crystal & space group & case & method & remark & result \\
\hline
tetragonal TaNb5Ir2 & I4/mmm, no. 139 & - & PBEsol & - & elastic constant C33 343.4 GPa; elastic constant C44 74.67 GPa; Hill-averaged Poisson ratio 0.401; longitudinal acoustic velocity (polycrystalline average) 4.803 km/s; aggregate shear-wave velocity VS 1.955 km/s; elastic Debye temperature θD 257.9 K \\
monoclinic Y2ZnSnN4 & Pm, no. 6 & - & PBEsol & - & bulk modulus B0 96 GPa \\
orthorhombic Hf3Co6Al2In & Immm, no. 71 & - & mBEEF & doubtful: it includes the strain energy of another functional's geometry & E_mix (ref. HfCo2Al and HfCo2In, both Fm-3m) 4.654 meV atom⁻¹ \\
MnP-type platinum monogermanide & Pnma, no. 62 & (001) plane strained biaxially by -1.5% & HSE12s & - & average DOS within approximately ±0.2 eV of the Fermi level 0.191 states/eV per atom; E_strained − E_unstrained 6.005 meV atom⁻¹; avg. in-plane stress (+ = tension) -4.114 GPa \\
BiSb3S4Te2 & Cm & +2% uniaxial strain along [010] & MACE-MPA-0+D3(BJ) (machine-learned potential) & without LO-TO splitting & ω_max(Γ) 252 cm⁻¹ \\
orthorhombic Mo2SiGe & Pmmm, no. 47 & - & PET-OMAD-S (machine-learned potential) & - & Voigt–Reuss–Hill shear modulus 61.97 GPa; E_VRH 168.3 GPa; Hill-averaged Poisson ratio 0.358; longitudinal acoustic velocity (polycrystalline average) 5.808 km/s; aggregate shear-wave velocity VS 2.731 km/s; elastic Debye temperature θD 374.2 K \\
InBNAs & Amm2 & - & PBEsol on HSE06 bands+SOC & - & electron mobility (directional average, 300 K) 243.1 cm²/(V s); isotropically averaged hole mobility (T = 300 K) 104.5 cm²/(V s) \\
tetragonal LiCuAl2Se4 & I-4, no. 82 & - & PET-MAD-S 1.6+D3(BJ) (machine-learned potential) & - & ΔHf -1.00 eV/atom \\
rhombohedral Mg2Ge3S3Se2 & R-3m, no. 166 & - & optB88-vdW & - & reciprocal of the direction-averaged inverse hole effective mass 0.375 m₀ \\
tetragonal LaNi4Zn2 & I4/mmm, no. 139 & - & PET-OMat-S (machine-learned potential) & - & bulk modulus B0 111 GPa \\
Pd4ZnCuAl2 & Cmmm & - & HSE06 & - & average DOS within approximately ±0.4 eV of the Fermi level 0.272 states/eV per atom; maximum zone-centre vibrational frequency of the computational cell 286.6 cm⁻¹; E_mix (ref. Pd2CuAl and Pd2ZnAl, both I4/mmm) 5.547 meV atom⁻¹ \\
cubic NbRhSi & F-43m, no. 216 & - & LDA & - & elastic constant C44 102.9 GPa; Hill-averaged Poisson ratio 0.325; longitudinal acoustic velocity (polycrystalline average) 6.540 km/s; aggregate shear-wave velocity VS 3.332 km/s; elastic Debye temperature θD 438.1 K \\